First-principles data

ferroelectric LiTaO3, Br dopant on an O site (Br_O)
functional: hybrid DFT (HSE06)
shortest Br–O bond length, q = +5: 1.84 Å
displacement of Br from the lattice site in charge state +5: 1.75 Å
shortest Br–O bond length, q = +3: 1.80 Å
displacement of Br from the lattice site in charge state +3: 0.78 Å
shortest Br–Li bond length, q = +1: 2.25 Å
displacement of Br from the lattice site in charge state +1: 0.46 Å